DFT results

Formula  Space group  System  Theory  Remark  Result
amorphous indium gallium zinc oxide with an atomic ratio of In:Ga:Zn = 3:1:1  -  O atom (bonded to 2 In and 1 Ga; 3.06 Å from the defect) at an O vacancy (charge +2; the missing O was bonded to 3 In; nearest metals In at 2.2 Å, In at 2.2 Å, In at 2.7 Å, In at 3.4 Å and In at 3.6 Å)  DFT (r2SCAN)  not checked against measurements; a learned potential made the glass; includes a lasting rearrangement of the glass; without the cell's charged background, about 0.2 eV higher per unit of positive charge; with the core hole its sign may differ  ΔEB(O 1s, initial state) with respect to the pristine-film O average 0.51 eV; initial-state contribution to the O 1s binding energy shift, referenced to the same atom with no defect present 0.28 eV
zirconium-substituted P21/c HfO₂ (25% of cation sites) with the dopants filling adjacent cation planes in turn, the planes stacked along the polar phase's b axis  -  no external stress, supercell composition Hf₂₄Zr₈O₆₄  DFT (LDA)  -  calculated bandgap energy (counting any defect levels) 3.8 eV
BaCd  Pm-3m  r2SCAN structure  DFT-PBEsol  -  areal ballistic conductance for transport normal to the (001) plane 0.431 ×10¹⁵ S/m²; areal ballistic conductance for transport normal to the (110) plane 0.465 ×10¹⁵ S/m²; areal ballistic conductance for transport normal to the (111) plane 0.489 ×10¹⁵ S/m²
bare (110) face of NiAl  -  surface Al atom (bonded to 6 Ni and 4 Al, and to Br of the adsorbate; 0.1 Å below the adsorbate-free surface's top heavy atom; one of 2 alike) beside reacted Br2 (split into 2 × Br (on Al and Ni)), θ = 1.08 nm⁻²  r²SCAN+rVV10  other products may be lower  d_min(Al–Ni) 2.41 Å; longest Al–Ni bond length 2.60 Å; minimum bond distance r_min(Al–Al) 2.81 Å; largest bond length d(Al–Al) 2.96 Å; Al(surface)-Br(adsorbate) bond distance 2.52 Å
hydrogenated amorphous silicon carbide (SiC:H) with 42% H (modelled as Si40C44H60)  -  reaction Si-CH3 + H2 → Si-H + CH4 of one molecule with one Si-CH3 bond, at one 1.89 Å bond picked for a low transition state, with the attacked Si bonded to 3 C and 1 Si, and the leaving C to 3 H and 1 Si at angles of 107°, 107° and 119° to the bond, in the product  r²SCAN+rVV10  the glass is a bond-switching model  Si···H separation of the attacked centre and the guest molecule's attacking atom 1.49 Å
hafnium silicate  I4₁/amd  N_O, charge +2, spin 1/2, about C1 symmetry, nucleus: O with 1 Si at 1.60 Å and 2 Hf at 2.14 to 2.33 Å, 2.48 Å from the atom with the most spin  r²SCAN on HSE06 geometries  a lower, rearranged state exists  ¹⁷O nuclear quadrupole coupling e²Qq/h -2.76 MHz; site spin magnetisation (Voronoi-cell integration) 0.059 electrons
Ca-Sn co-doped wurtzite GaN with 12.5% Ca and 12.5% Sn on the cation sites  -  zero stress, one Ga₃₆Ca₆Sn₆N₄₈ special quasirandom structure (SQS)  hybrid DFT (HSE06)  not checked against measurements  static dielectric constant perpendicular to c at fixed strain 10.27; static dielectric constant along c at fixed strain 11.41
amorphous Si₃N₄ with 4.3 NH₂ and 4.3 NH per 100 Å² of surface  -  HfCl4 adsorbed on a full inhibitor layer of CF3COOH (bound by CF3COOH + NH2* → C2O2F3* + NH3; 3.4 per nm²), less one molecule per cell,, 1.16 nm² surface unit cell, gas-phase pressure of 10 Pa  transition-state theory on r²SCAN+rVV10  not checked against measurements; one patch of a glass that a learned potential made; the slab has a lower form; with estimated vibrations  base-10 logarithm of the equilibrium fractional coverage of the intact adsorbate at 250 °C, without reactions -3.9
V_O near the SiO₂/Si₀.₇₅Ge₀.₂₅(001) interface, Si₀.₇₅Ge₀.₂₅ strained to Si  -  5.7 Å into the amorphous SiO2 from interface 1, total charge 0, reaction: Si-Si + H2 → Si-H + H-Si  RPBE + transition-state theory with a kT/h prefactor  one path at one site in one model; not checked against measurements  log10 of the forward rate constant (s⁻¹) from the ZPE-corrected barrier at 125 °C -8.8; log10 of the forward rate constant (s⁻¹) from the ZPE-corrected barrier at 400 °C 0.3; log10(k_rev/s⁻¹) with zero-point energy correction at 125 °C -22.4; log10(k_rev/s⁻¹) with zero-point energy correction at 400 °C -7.7
the intermediate in the aqueous cleavage of the Si-O bond of Si(OSiH3)3-OH (a cluster model of SiO2) by OH⁻  -  3 further explicit waters, etchant at 1 mol/L, associative path; at this point: adduct  ωB97M-V/SMD//B3LYP-D4  -  Wiberg bond order between the central Si and the leaving O 0.66; net atomic charge of the silicon centre from intrinsic atomic orbitals 1.84 e; IAO partial charge of the leaving oxygen atom -0.88 e
trimethylsiloxy-functionalized α-cristobalite SiO₂(101) (2.4 OSiMe3 and 2.4 OH per nm²) with adsorbed Mo(CO)₆  -  molecular adsorbate, areal density 0.61 nm⁻²  HSE06-D3//r²SCAN+rVV10  not checked against measurements; one of several forms of this termination  binding energy to the surface (negative if bound) -0.55 eV
wurtzite CoO(0001) with 5.7 bridging OH per nm² (a model of native cobalt oxide)  -  reaction [C4H9S]* + HfCl4 → Cl* + [C4H9S]HfCl3 at a full inhibitor layer of butanethiol (bound by BuSH + OH* → C4H9S* + H2O; 5.7 per nm²), 1.40 nm² periodic slab model  rev-vdW-DF2//r²SCAN+rVV10  not checked against measurements; from a constrained structure, not a true saddle; this method nearly closes the oxide's gap  apparent activation energy relative to the separated reactants 3.12 eV; surface reaction barrier starting from the adsorbed state 3.39 eV
bare Mo(110) slab  -  N atom (bonded to 2 C and Zr, and to Mo of the surface; one of 3 alike) of intact adsorbed Zr(NMe2)4, θ = 0.89 nm⁻²  PBEsol ΔSCF on r²SCAN+rVV10 geometries  its lab check passed, but had no case like this  N 1s core-level binding energy relative to EF (calibrated against one experimental peak) 398.78 eV
clean Si(111)-2×2 with adatoms  -  band of the Si-H stretch of SiH bonded to three Si (one mode per cell) at the reacting site after the step GeH4(g) → GeH3* + H* (at an adatom and the nearest rest atom (bare Si and bare Si)), slab model with a cell area of 1.5 nm²  rev-vdW-DF2  the product may have lower forms  harmonic frequency ω 2072 cm^-1
pair of W(110) electrodes separated by amorphous HfO₂  -  model's 20 Hf atoms bonded to six O in the amorphous HfO2 in a stack  PBEsol on r²SCAN geometries  atoms' shifts narrowly missed their lab check; one small model of the interface; the stack has a lower, rebuilt form; the shift's zero is unsure by a few tenths of an eV; the frozen core made Hf's shifts 21% too large in test molecules  average initial-state Hf 4f binding energy minus the mean value in the amorphous HfO₂ layer 3–5.5 Å from the metal -0.10 eV; lowest initial-state Hf 4f chemical shift referenced to the mean peak position in amorphous HfO₂ between 3 and 5.5 Å from the metal -0.66 eV; highest Hf 4f binding energy shift without final-state screening, with zero at the mean line in amorphous HfO₂ at a distance of 3 to 5.5 Å from the metal 0.59 eV
In₂O₃ with an amorphous structure  -  In atom (bonded to 6 O; 3.67 Å from the defect) at interstitial H (charge -1; as a hydroxyl; nearest metals In at 2.6 Å, In at 2.7 Å, In at 2.8 Å, In at 2.9 Å and In at 3.0 Å)  HSE06 on r²SCAN geometries  such values missed their lab check, which had only other elements; a learned potential made the glass; metals trap two of the electrons, and in HSE06 such forms are almost never as stable as charge +1; includes a lasting rearrangement of the glass; the sign means little, as η is near 1  C_Q (e²qQ/h) of ¹¹⁵In 101 MHz
cubic yttrium oxide  -  Si_Y, energetically preferred configuration in each charge state  DFT (r2SCAN)  not checked against measurements  ΔV_rel (q = +1, EF = EV) -12.4 Å³; relaxation volume (charge state +1, electron reservoir at the CBM) -8.0 Å³; minimum dE_f/dε over defect orientations for biaxial tensile strain in the (001) plane, q = +1, EF at the VBM 75 meV/%; maximum dE_f/dε over defect orientations for biaxial tensile strain in the (001) plane, q = +1, EF at the VBM 134 meV/%; strain derivative of the defect formation energy for uniaxial stress along [110] (tensile strain positive), charge state +1, EF at the VBM, minimum over defect orientations 3 meV/%; maximum strain derivative of the defect formation energy over orientations, uniaxial tension along [110], charge state +1, Fermi level at the VBM 55 meV/%
perovskite phase of LaLuO₃  -  (001) epilayer, biaxial strain +3%, SG P21/m, pseudocubic a ≤ b, single domain, T = 0 K, const. strain  DFT-PBEsol  not checked against measurements  mean zero-frequency dielectric permittivity ε(0) 37.3; static dielectric constant perpendicular to the film 25.8; static dielectric constant ε0 in the a direction 39.9; static εr along b 46.3; static εr along c 25.7
KC8  Fddd  r2SCAN structure, axes a < b < c  hybrid DFT (HSE06)  -  areal ballistic conductance for transport normal to the (001) plane 0.0687 ×10¹⁵ S/m²; areal ballistic conductance for transport normal to the (100) plane 0.466 ×10¹⁵ S/m²; areal ballistic conductance for transport normal to the (010) plane 0.447 ×10¹⁵ S/m²; areal ballistic conductance for transport normal to the (110) plane 0.446 ×10¹⁵ S/m²; areal ballistic conductance for transport normal to the (101) plane 0.455 ×10¹⁵ S/m²; areal ballistic conductance for transport normal to the (011) plane 0.416 ×10¹⁵ S/m²
HBr/α-Al₂O₃(0001) adsorption system (0.7 molecules nm⁻², initially clean surface)  -  in-plane supercell area: 1.37 nm2  r²SCAN+rVV10  -  initial mean Bader charge of surface Al later bonded to 1 added Br 2.55 e; average Bader charge on surface Al atoms with 1 added Br, after surface modification 2.54 e; avg. Al-O back bond length, surface before modification, intact bonds, surface Al with 1 added Br 1.687 Å; average length of the unbroken Al–O back bonds after surface modification, for surface Al atoms with 1 added Br attached 1.772 Å
ruthenium monosilicide  Pm-3m  off-stoichiometric, +0.2 at.% Ru  PBEsol + transition-state theory with r²SCAN vibrations  the same calculation in r2SCAN missed its lab check on diffusion in compounds; a lower path may exist  activation energy for net-transport (non-tracer) diffusion of whole formula units at 300 °C 4.31 eV; log10 D of whole formula units (D in cm²/s, net transport, not tracer) at 100 °C -56.9; log10 D of whole formula units (D in cm²/s, net transport, not tracer) at 300 °C -36.6; log10 D of whole formula units (D in cm²/s, net transport, not tracer) at 400 °C -31.0
hydroxylated m-HfO₂(-111) slab with 2.3 singly coordinated and 2.3 bridge-bonded OH groups per nm² of surface  -  surface Hf atom (bonded to 6 O, and to O of the adsorbate; 1.6 Å below the adsorbate-free surface's top heavy atom; one of 2 alike) beside the adsorbed product of the step O-H* + Hf(OMe)4 → O-Hf(OMe)3* + MeOH, θ = 0.76 nm⁻²  r²SCAN+rVV10  the product may have lower forms  d_min(Hf–O) 2.02 Å; longest Hf–O bond length 2.23 Å; Hf(surface)-O(adsorbate) bond distance 2.19 Å
reaction [Zn(C₂O₄)(H₂O)₄] + C₂O₄²⁻ ⇌ [Zn(C₂O₄)₂(H₂O)]²⁻ + 3 H₂O in aqueous solution  -  ligand, in any protonation state: oxalate  LC-ωPBE-D3(BJ)/SMD//B3LYP-D4 with no outer waters  the same calculation in ωB97M-V/SMD missed its lab check; the method's mean absolute error on like measurements is 8.8 log units  log stability constant (log₁₀ K) at 25 °C 13.1
SiH3(NiPr2) adsorbed on bare Ir(111)  -  coverage 0.98 per nm², reacted: split into SiC6H14N (on Ir) and 3 × H (on Ir), 3 Si-H bonds opened  vdW-DF2  the same calculation in r2SCAN+rVV10 missed its lab check; other products may be lower  reactive adsorption energy relative to the gas-phase molecule (negative = exothermic) -2.39 eV